First-principles data

formula & space group & method & E_f [eV atom⁻¹] \\
\hline
NiIr6Ga5 & Immm, no. 71 & DFT-r2SCAN & -0.38 \\
CsCrP2OS6 & C2, no. 5 & r2SCAN+rVV10 & -0.82 \\
Cu3Au13 & Amm2, no. 38 & DFT-r2SCAN & -0.01 \\
InGa2AlS6 & C2/c & DFT-r2SCAN & -0.87 \\
Mn3Co4As & I4/mmm, no. 139 & DFT-r2SCAN & -0.20 \\
Sr2Ir4SbAs3 & P-4m2 & DFT-r2SCAN & -0.59 \\
BaScO3 & Pm-3m, no. 221 & DFT-r2SCAN & -3.05 \\
Hf2RuAl3 & R-3m, no. 166 & DFT-r2SCAN & -0.63 \\
ScHf5 & Cm & DFT-r2SCAN & 0.00 \\
La2Pt8Sn & Amm2, no. 38 & DFT-r2SCAN & -0.87 \\
Y4Rh2In5 & P2/m, no. 10 & DFT-r2SCAN & -0.70 \\
K4CdF6 & R-3c, no. 167 & DFT-r2SCAN & -2.82 \\
Ni3Te4Se2 & C2/m, no. 12 & DFT-r2SCAN & -0.23 \\
BiAuSnTe3 & P2_1/m, no. 11 & r2SCAN+rVV10 & -0.14 \\
LaSc2NiRh2Sn3 & Amm2 & DFT-r2SCAN & -0.77 \\
TlCu2RuCl8 & P-1, no. 2 & r2SCAN+rVV10 & -0.85 \\
KAgS2 & C2/c, no. 15 & r2SCAN+rVV10 & -0.56 \\
La2Au & I4/mcm & DFT-r2SCAN & -0.58 \\
Pt3AlB & R-3c & DFT-r2SCAN & -0.62 \\
ThH2S & Pmmn & DFT-r2SCAN & -1.27 \\
ordered Hf0.75Ti0.25Zn2 & P3m1, no. 156 & DFT-r2SCAN & -0.29 \\
SrCa2Cu & Cmcm, no. 63 & DFT-r2SCAN & 0.00 \\
CaBi2 & Cmcm & r2SCAN+rVV10 & -0.64 \\
HfZr2Rh2PdAl3 & Amm2, no. 38 & DFT-r2SCAN & -0.89 \\
Zr2Ti4Ga3N3 & C2/c, no. 15 & DFT-r2SCAN & -1.33 \\
Y3Pt5Cu2 & P4/mbm & DFT-r2SCAN & -0.98 \\
LaCrPoO6 & P-31c, no. 163 & DFT-r2SCAN & -2.12 \\
CaLa2Si6 & P6/mmm & DFT-r2SCAN & -0.56 \\
La2Pa2O7 & Fd-3m, no. 227 & DFT-r2SCAN & -3.82 \\
LaAuSn & P6_3/mmc, no. 194 & DFT-r2SCAN & -0.94 \\
C15H14O7 & P2_1, no. 4 & r2SCAN+rVV10 & -0.36 \\
Cs4CaPu3O12 & R-3, no. 148 & r2SCAN+U & -2.56 \\